Simulation summary

LiMn3O4 (space group C2/m) by PBE+U => ΔHf -2.05 eV per atom
CdHg3Te4 (space group P-43m) by SevenNet-l3i5 (machine-learned potential) => ΔHf -0.25 eV per atom
Al3Co (space group Pm-3m) by DFT (PBE) => ΔHf -0.22 eV per atom; vs measured: Al3Co (phase not stated): formation enthalpy -36.4 kcal/mol (298 K)
TaPt3S6Se2 (space group P2/m) by DFT (PBE) (remark: doubtful: it includes the strain energy of another functional's geometry) => ΔHf -0.45 eV per atom
Cu2CdWO4 (space group I4mm) by DFT (PBEsol) => ΔHf -0.82 eV per atom
In2NP (space group P-3m1) by DFT (r2SCAN) (remark: doubtful: it includes the strain energy of another functional's geometry) => ΔHf 0.36 eV per atom
NiSi2 (nickel disilicide) (space group I4/mcm) by DFT (r2SCAN) => ΔHf -0.14 eV per atom; vs measured: NiSi2 (Fm-3m): formation enthalpy -94.2 kJ/mol (298 K)
TaW2TiSe8 (space group Pmm2) by PBE+D3(BJ) => ΔHf -0.69 eV per atom
KCrSSe (space group R3m) by DFT (PBE) => ΔHf -0.88 eV per atom
Pb2Zr2Ni3O8 (space group I4/mmm) by DFT-LDA (remark: doubtful: it includes the strain energy of another functional's geometry) => ΔHf -1.87 eV per atom
AlB5P6 (space group Amm2) by PBE+D3(BJ) => ΔHf 0.15 eV per atom
Re2CuAl (space group Pmmm) by MACE-MPA-0 (machine-learned potential) => ΔHf 0.20 eV per atom
Ga4PAs2Sb (space group P1), P1 atomic arrangement with 60% mixed pairs by SCAN (remark: doubtful: it includes the strain energy of another functional's geometry) => ΔHf -0.31 eV per atom
InLiMoO4 (space group Cm) by DFT-LDA (remark: doubtful: it includes the strain energy of another functional's geometry) => ΔHf -1.94 eV per atom
Be2BiBr (space group P3m1) by DFT-LDA => ΔHf 0.29 eV per atom
VW (space group Cmmm) by DFT (PBE) => ΔHf -0.07 eV per atom
InAlAsSb (space group P3m1) by PBE+D3 => ΔHf -0.22 eV per atom
HfZr2Nb2N5 (space group R3m) by DFT (r2SCAN) => ΔHf -1.61 eV per atom
CaMnSe2 (space group I4_1/amd) by DFT (PBEsol) (remark: doubtful: it includes the strain energy of another functional's geometry) => ΔHf -1.20 eV per atom
GaAl3O6 (space group R-3), R-3 order with 12% unlike pairs by DFT (PBEsol) (remark: doubtful: it includes the strain energy of another functional's geometry) => ΔHf -2.80 eV per atom
In4PAs3 (space group Cm) by DFT-LDA => ΔHf -0.20 eV per atom
Rb3HI2 (space group P4/mmm) by PBE+D3 => ΔHf -1.15 eV per atom
Ga2AlBN4 (space group R3m) by PET-OMat-S (machine-learned potential) => ΔHf -0.67 eV per atom
GaCu (space group P3m1) by MACE-MPA-0 (machine-learned potential) => ΔHf 0.02 eV per atom